Simulation summary

Calculations on GeMo2Si3 in Cm, #8 with r²SCAN+SOC yield a density of states N(E) averaged over approximately EF ± 0.2 eV of 0.075 states/eV per atom.